DFT results

With rev-vdW-DF2, we obtain for a (100)-oriented La3PtTe2 surface in I4/mmm (8.9 Å thick film) a density of states within about 0.2 eV of the Fermi energy of 0.934 states/eV per atom.
Calculations on a (001)-oriented ZrIr surface in Cmcm (8.6 Å thick film) with HISS yield a density of states within about 0.2 eV of the Fermi energy of 0.558 states/eV per atom.
Calculations on the (001) surface of VCoSi in Pnma (10.1 Å film) with DFT-PBEsol yield a density of states within about 0.2 eV of the Fermi energy of 1.134 states/eV per atom.
Calculations on Ir5Rh4 in I4/mmm with HSEsol yield a density of states within about 0.2 eV of the Fermi energy of 0.765 states/eV per atom.
With DFT-PBEsol, we obtain for a (11-20)-oriented YSc2Pd4Zn surface in R-3m (11.4 Å thick film) a density of states within about 0.2 eV of the Fermi energy of 0.667 states/eV per atom.
With DFT-PBEsol, we obtain for the (110) surface of Ni3Cu in P4/mmm (8.7 Å film) a density of states within about 0.2 eV of the Fermi energy of 1.538 states/eV per atom, a spin polarisation near the Fermi level of -75.48 % and a maximum site-projected spin moment of 0.752 μ_B.
With DFT-PBEsol, we obtain for a (10-10)-oriented hR24-WB3 surface in R-3m (6.0 Å thick film) a density of states within about 0.2 eV of the Fermi energy of 0.383 states/eV per atom.
With HISS, we obtain for Hf3GaN in Cmcm a density of states within about 0.2 eV of the Fermi energy of 0.376 states/eV per atom.
With DFT-HSE06, we obtain for the (100) surface of Ru5Ir4 in I4/mmm (12.1 Å film) a density of states within about 0.2 eV of the Fermi energy of 0.831 states/eV per atom.
Calculations on a (010) film of Ti4In (about 8 Å thick ({001} on the underlying tetragonal axes)) with DFT-HSE06 (remark: doubtful: the cells may be in different spin or electronic states, so their differences needn't come from the stated change) yield a density of states within about 0.2 eV of the Fermi energy of 1.099 states/eV per atom.
Calculations on the (001) surface of Ir2Si in Pnma (11.5 Å film) with DFT-HSE06 yield a density of states within about 0.2 eV of the Fermi energy of 0.417 states/eV per atom.
Calculations on a (11-20)-oriented Ir2Rh7 surface in P-31m (9.3 Å thick film) with r2SCAN+SOC yield a density of states within about 0.2 eV of the Fermi energy of 1.275 states/eV per atom.
Calculations on the (100) surface of Ti8ZnSb2 in C2/m (13.5 Å film) with r2SCAN+rVV10 yield a density of states within about 0.2 eV of the Fermi energy of 1.119 states/eV per atom.
With DFT-r2SCAN, we obtain for the (001) surface of Ti3SiC in Pnma (5.9 Å film) a density of states within about 0.2 eV of the Fermi energy of 0.961 states/eV per atom.
Calculations on a (010)-oriented Co2Pt6Ni surface in Fmmm (5.6 Å thick film) with DFT-r2SCAN yield a density of states within about 0.2 eV of the Fermi energy of 0.792 states/eV per atom, a spin polarisation near the Fermi level of -49.59 % and a maximum site-projected spin moment of 2.265 μ_B.
Calculations on the (110) surface of Zr5Fe4Rh in P4/mmm (6.7 Å film) with DFT-PBEsol yield a density of states within about 0.2 eV of the Fermi energy of 1.177 states/eV per atom, a spin polarisation near the Fermi level of -37.02 % and a maximum site-projected spin moment of 1.476 μ_B.
With MS-B86bl, we obtain for a (110)-oriented MnNiSn surface in F-43m (10.2 Å thick film) a density of states within about 0.2 eV of the Fermi energy of 0.534 states/eV per atom and a maximum site-projected spin moment of 4.088 μ_B.
With DFT-PBEsol, we obtain for a (10-10)-oriented Zr6CN2 surface in P-31m (9.8 Å thick film) a density of states within about 0.2 eV of the Fermi energy of 0.962 states/eV per atom.
With DFT-r2SCAN, we obtain for the (10-10) surface of In2AlPAs2 in P-3m1 (13.4 Å film) a density of states within about 0.2 eV of the Fermi energy of 0.227 states/eV per atom.
Calculations on a (10-10)-oriented Au2Cu surface in P-62m (13.0 Å thick film) with DFT-r2SCAN yield a density of states within about 0.2 eV of the Fermi energy of 0.287 states/eV per atom.
With r2SCAN+SOC, we obtain for La4Zn2In in R-3m a density of states within about 0.2 eV of the Fermi energy of 1.003 states/eV per atom.
With r2SCAN+D3(BJ)-ATM, we obtain for the (100) surface of ZrPd2Al5 in I4/mmm (4.1 Å film) a density of states within about 0.2 eV of the Fermi energy of 0.620 states/eV per atom.
With optB88-vdW, we obtain for a (010)-oriented Ti4TaRu surface in C2/m (6.7 Å thick film) a density of states within about 0.2 eV of the Fermi energy of 1.486 states/eV per atom.
With DFT-HSE06, we obtain for a (0001)-oriented NbNi3 surface in R-3m (6.4 Å thick film) a density of states within about 0.2 eV of the Fermi energy of 0.464 states/eV per atom.